Calculated properties

With r2SCAN meta-GGA, we obtain for La6CuGa5 in Cmmm an unscreened Drude plasma frequency ħω_p of 2.58 eV, a minimum unscreened plasma energy over polarizations of 2.46 eV, a lowest plasmon frequency of 12.33 eV, a −Re(ε)/Im(ε) at a wavelength of 633 nm of 0.12, a solar absorptivity of the opaque material of 39 % and a VLT (10 nm film) of 19 %.
With r2SCAN meta-GGA, we obtain for Pd8Zn3P2 in Cmmm, orthorhombic an unscreened Drude plasma frequency ħω_p of 4.12 eV, a minimum unscreened plasma energy over polarizations of 3.78 eV, a lowest plasmon frequency of 15.38 eV, a −Re(ε)/Im(ε) at a wavelength of 633 nm of 0.37, a solar absorptivity of the opaque material of 39 % and a VLT (10 nm film) of 30 %.
Calculations on Mg3Pd12In in P4/mmm with r2SCAN meta-GGA yield an unscreened Drude plasma frequency ħω_p of 4.60 eV, a minimum unscreened plasma energy over polarizations of 4.24 eV, a −Re(ε)/Im(ε) at a wavelength of 633 nm of 0.27, a solar absorptivity of the opaque material of 33 %, a VLT (10 nm film) of 24 % and a width of the photon-energy range with hyperbolic dispersion of 0.00 eV.
Calculations on Zr8Rh in I4/mmm, tetragonal with r2SCAN meta-GGA yield an unscreened Drude plasma frequency ħω_p of 4.16 eV, a minimum unscreened plasma energy over polarizations of 3.12 eV, a lowest plasmon frequency of 16.36 eV, a −Re(ε)/Im(ε) at a wavelength of 633 nm of 0.52, a solar absorptivity of the opaque material of 34 % and a VLT (10 nm film) of 28 %.
With r2SCAN meta-GGA, we obtain for Zn2GaAl3 in P63/mmc, hexagonal an unscreened Drude plasma frequency ħω_p of 8.54 eV, a minimum unscreened plasma energy over polarizations of 8.48 eV, a lowest plasmon frequency of 14.79 eV, a −Re(ε)/Im(ε) at a wavelength of 633 nm of 2.1, a solar absorptivity of the opaque material of 11 % and a VLT (10 nm film) of 7 %.
With r2SCAN meta-GGA, we obtain for La8RuSn2 in C2/m, monoclinic an unscreened Drude plasma frequency ħω_p of 2.29 eV, a minimum unscreened plasma energy over polarizations of 1.85 eV, a lowest plasmon frequency of 11.19 eV, a −Re(ε)/Im(ε) at a wavelength of 633 nm of 0.03, a solar absorptivity of the opaque material of 41 % and a VLT (10 nm film) of 22 %.
Calculations on thiospinel Ni2CoS4 with r2SCAN meta-GGA yield an unscreened Drude plasma frequency ħω_p of 2.73 eV, a lowest plasmon frequency of 21.89 eV, a solar absorptivity of the opaque material of 51 %, a VLT (10 nm film) of 28 % and an average imaginary part of the interband relative permittivity (800–2500 nm) of 22.
Calculations on ZnAlSb2 in I-42d, tetragonal with r2SCAN+rVV10 yield an unscreened Drude plasma frequency ħω_p of 4.21 eV, a minimum unscreened plasma energy over polarizations of 4.05 eV, a lowest plasmon frequency of 1.84 eV, a width of the transparent window on the high-energy side of the plasmon of 0.00 eV, a solar absorptivity of the opaque material of 54 % and a VLT (10 nm film) of 83 %.
With r2SCAN meta-GGA, we obtain for Ba2InSnO6 in Fm-3m an unscreened Drude plasma frequency ħω_p of 1.83 eV, a lowest plasmon frequency of 1.24 eV, a width of the transparent window on the high-energy side of the plasmon of 4.96 eV, a solar absorptivity of the opaque material of 79 %, a VLT (10 nm film) of 97 % and an average imaginary part of the interband relative permittivity (800–2500 nm) of 2.0.
With r2SCAN meta-GGA, we obtain for Hf2ZrIr in P4/mmm, tetragonal an unscreened Drude plasma frequency ħω_p of 4.38 eV, a minimum unscreened plasma energy over polarizations of 4.12 eV, a lowest plasmon frequency of 17.09 eV, a −Re(ε)/Im(ε) at a wavelength of 633 nm of 0.19, a solar absorptivity of the opaque material of 39 % and a VLT (10 nm film) of 22 %.
With r2SCAN meta-GGA, we obtain for Ho4RhIn in F-43m, cubic an unscreened Drude plasma frequency ħω_p of 1.23 eV, a lowest plasmon frequency of 12.79 eV, a solar absorptivity of the opaque material of 43 %, a VLT (10 nm film) of 25 % and an average imaginary part of the interband relative permittivity (800–2500 nm) of 43.
Calculations on TaNbAu4 in Cmmm with r2SCAN meta-GGA yield an unscreened Drude plasma frequency ħω_p of 6.81 eV, a minimum unscreened plasma energy over polarizations of 5.62 eV, a lowest plasmon frequency of 12.84 eV, a −Re(ε)/Im(ε) at a wavelength of 633 nm of 0.80, a solar absorptivity of the opaque material of 32 % and a VLT (10 nm film) of 37 %.
Calculations on Sc6GaS4 in Cmcm with r2SCAN meta-GGA yield an unscreened Drude plasma frequency ħω_p of 2.37 eV, a minimum unscreened plasma energy over polarizations of 1.88 eV, a lowest plasmon frequency of 18.25 eV, a −Re(ε)/Im(ε) at a wavelength of 633 nm of 0.38, a solar absorptivity of the opaque material of 45 % and a VLT (10 nm film) of 44 %.
Calculations on Na2ZnSn3 in Cm, monoclinic with r2SCAN meta-GGA yield an unscreened Drude plasma frequency ħω_p of 2.48 eV, a minimum unscreened plasma energy over polarizations of 1.85 eV, a lowest plasmon frequency of 11.89 eV, a solar absorptivity of the opaque material of 46 %, a VLT (10 nm film) of 17 % and a width of the photon-energy range with hyperbolic dispersion of 0.00 eV.
With r2SCAN meta-GGA, we obtain for Hf2FeZn in P4/mmm an unscreened Drude plasma frequency ħω_p of 3.83 eV, a minimum unscreened plasma energy over polarizations of 3.39 eV, a lowest plasmon frequency of 15.65 eV, a solar absorptivity of the opaque material of 48 %, a VLT (10 nm film) of 27 % and a width of the photon-energy range with hyperbolic dispersion of 0.00 eV.
With r2SCAN meta-GGA, we obtain for Sr2Rh5InB2 in P4/mbm, tetragonal an unscreened Drude plasma frequency ħω_p of 3.55 eV, a lowest plasmon frequency of 12.72 eV, a solar absorptivity of the opaque material of 48 %, a VLT (10 nm film) of 34 %, a width of the photon-energy range with hyperbolic dispersion of 0.00 eV and an average imaginary part of the interband relative permittivity (800–2500 nm) of 25.
Calculations on Mg15Sb in P-6m2, hexagonal with r2SCAN meta-GGA yield an unscreened Drude plasma frequency ħω_p of 4.59 eV, a minimum unscreened plasma energy over polarizations of 4.44 eV, a lowest plasmon frequency of 11.45 eV, a −Re(ε)/Im(ε) at a wavelength of 633 nm of 1.9, a solar absorptivity of the opaque material of 15 % and a VLT (10 nm film) of 20 %.
With r2SCAN meta-GGA, we obtain for IrInGe in Pnma, orthorhombic an unscreened Drude plasma frequency ħω_p of 4.45 eV, a minimum unscreened plasma energy over polarizations of 4.13 eV, a lowest plasmon frequency of 16.94 eV, a solar absorptivity of the opaque material of 43 %, a VLT (10 nm film) of 28 % and a width of the photon-energy range with hyperbolic dispersion of 0.00 eV.
With r2SCAN meta-GGA, we obtain for L12 Ni3In an unscreened Drude plasma frequency ħω_p of 4.50 eV, a lowest plasmon frequency of 13.85 eV, a −Re(ε)/Im(ε) at a wavelength of 633 nm of 0.77, a solar absorptivity of the opaque material of 33 %, a VLT (10 nm film) of 29 % and an average imaginary part of the interband relative permittivity (800–2500 nm) of 57.
Calculations on Mg3Ag2Zn7 in R-3m, rhombohedral with r2SCAN meta-GGA yield an unscreened Drude plasma frequency ħω_p of 5.44 eV, a minimum unscreened plasma energy over polarizations of 5.07 eV, a lowest plasmon frequency of 10.83 eV, a −Re(ε)/Im(ε) at a wavelength of 633 nm of 0.83, a solar absorptivity of the opaque material of 23 % and a VLT (10 nm film) of 15 %.
Calculations on La3PSe2 in P-3m1 with r2SCAN+rVV10 yield an unscreened Drude plasma frequency ħω_p of 4.76 eV, a lowest plasmon frequency of 1.68 eV, a width of the transparent window on the high-energy side of the plasmon of 0.00 eV, a solar absorptivity of the opaque material of 54 %, a VLT (10 nm film) of 76 % and a width of the photon-energy range with hyperbolic dispersion of 0.00 eV.
With r2SCAN meta-GGA, we obtain for Sc6P2S in P21/c an unscreened Drude plasma frequency ħω_p of 1.69 eV, a minimum unscreened plasma energy over polarizations of 1.59 eV, a lowest plasmon frequency of 16.74 eV, a solar absorptivity of the opaque material of 55 %, a VLT (10 nm film) of 43 % and a width of the photon-energy range with hyperbolic dispersion of 0.00 eV.
With r2SCAN meta-GGA, we obtain for Mg4RhPt in C2/m, monoclinic an unscreened Drude plasma frequency ħω_p of 4.90 eV, a minimum unscreened plasma energy over polarizations of 4.08 eV, a lowest plasmon frequency of 9.89 eV, a −Re(ε)/Im(ε) at a wavelength of 633 nm of 0.61, a solar absorptivity of the opaque material of 36 % and a VLT (10 nm film) of 33 %.
With r2SCAN meta-GGA, we obtain for Pd7AuAs2 in I4/mmm, tetragonal an unscreened Drude plasma frequency ħω_p of 4.61 eV, a minimum unscreened plasma energy over polarizations of 4.40 eV, a −Re(ε)/Im(ε) at a wavelength of 633 nm of 0.29, a solar absorptivity of the opaque material of 37 %, a VLT (10 nm film) of 30 % and a width of the photon-energy range with hyperbolic dispersion of 0.00 eV.